Calculated properties

[BEEF-vdW] TiFeSi (Ima2), Oᵢ: single-atom oxygen binding energy in the host = 1.78 eV, ΔV on adding one O atom = 5.1 Å³, ΔM_tot of the cell on adding one O atom = -0.32 Bohr magnetons
[r²SCAN] DyRhSi (Pnma): E_form = -1.13 eV/atom
[r²SCAN+rVV10] CsMgF₃ (R3̄m): E_form = -3.47 eV/atom
[r²SCAN ΔSCF with a full core hole] H–Si(O)–O–Si–CN surface dimer (ε = +0.5%): N 1s core-level shift = -0.95 eV, 2p core-level shift (CLS) of the left silicon atom = 1.49 eV
[r²SCAN] Lu2CuAgPb2 (P3m1): magnetization M = 0.00 Bohr magnetons per atom
[our DFT code (PBE-D3)] GeH2I(CH3): lattice energy (U) = 60.7 kJ/mol, Vm = 70.5 cm³/mol, mass density = 3.07 g/cc
[r²SCAN+rVV10] Li₂PdCl₆ (C2): magnetization M = 0.00 Bohr magnetons per atom
[r²SCAN+rVV10] NiThTe (0001) surface (P3̄m1), spin polarisation off: surface energy γ = 0.17 J m⁻²
[r²SCAN] Ni₄Sb (C2/c): E_form = -0.05 eV/atom
[DD-RSH-CAM] Li₂SiO₃ (C222₁): calculated band gap Eg = 9.97 eV
[B3LYP-D3(BJ) saddle energies with OrbMol vibrations in transition-state theory and a hole-coating simulation] Me2NSiHF2 (T = 450 °C): log₁₀ of the saturation dose for coating the hole, in Pa·s = 4.33, log10(coated area/total area) for the slower surface = -2.91
[BEEF-vdW] YScNi (P6̄2m): E_form = -0.34 eV/atom
[VASP (PBEsol)] MoS2 with 5% WS2, doped with 10^16.8 cm⁻³ Ta, grown at 800 °C with anion share 0.8 and 10^−4 bar of hydrogen, annealed at 675 °C (remark: hydrogen from H2 or its compound with the anion, whichever gives it the lower chemical potential): log10 of the free hole concentration p in cm⁻³ = 16.69, acceptor ionisation energy = 0.0986 eV, supersaturation Δμ = -1.50 eV
[r²SCAN] BaOs₂Al₉ (P6/mmm): mass density = 5.36 g/cc, energy above the lowest-energy combination of other phases = 40 meV/atom, cohesive energy = 4.62 eV/atom, electronic density of states at the Fermi level N(EF) = 0.38 per eV per atom
[HSE06] pyrochlore-type Pd₂In₂O₇: calculated lowest direct bandgap = 3.36 eV
[r²SCAN+rVV10] TlBeAsS3 (Cmce): E_form = -0.59 eV/atom
[r²SCAN] LiPbF₃ (R3m): average volume per atom = 12.2 Å³ per atom
[r²SCAN+rVV10] ThRuTe (P4/nmm), (001) surface: surface energy γ = 0.23 J m⁻²
[r²SCAN] Ca2CuSi (Amm2): mass density = 2.96 g/cc, energy above the lowest-energy combination of other phases = 61 meV/atom, cohesive energy = 3.54 eV/atom, electronic density of states at the Fermi level N(EF) = 0.47 per eV per atom
[r²SCAN] LuAc₂Mg (100) surface (Fm3̄m): surface energy γ = 0.86 J m⁻²
[r²SCAN+rVV10] Ba₃PN (P2₁/c): average volume per atom = 29.6 Å³ per atom
[HSE06] TlCuS (P4/nmm): calculated lowest direct bandgap = 1.54 eV
[VASP (PBEsol)] zinc-doped GaSb with a dopant concentration of 10^20.21 cm⁻³, grown at 650 °C and anion share 0.3: log10 of the free hole concentration p in cm⁻³ = 20.21, acceptor ionisation energy = 0.0105 eV, log10 of the number of compensating elementary charges per cm³ = 15.78, supersaturation Δμ = -0.277 eV
[r²SCAN+rVV10] ThSc₂ZrSb₂ (P222₁): average volume per atom = 25.3 Å³ per atom
[r²SCAN] Si: silicon with 1 H added and 2 Si removed, in charge state −1, structure 53e206: energy referenced to the starting point = -1.57 eV
[r²SCAN] RbSiF5 (Pnma): mass density = 3.41 g/cc, cohesive energy = 4.80 eV/atom
[HSE06] Tl2GaAlO4 (R3): average volume per atom = 15.4 Å³ per atom
[r²SCAN] K₅AlS₄ (I4̄): magnetization M = 0.00 Bohr magnetons per atom
[r²SCAN] La₂CuGaSi (C2/m): mass density = 6.27 g/cc, energy above the lowest-energy combination of other phases = 40 meV/atom, cohesive energy = 4.49 eV/atom, electronic density of states at the Fermi level N(EF) = 0.50 per eV per atom
[r²SCAN] HoWO4Cl (C2/m): average volume per atom = 17.2 Å³ per atom
[r²SCAN] ThPd₂ (Cmcm): magnetization M = 0.00 Bohr magnetons per atom
[HSE06] spinel Y₂MgSe₄: calculated lowest direct bandgap = 2.17 eV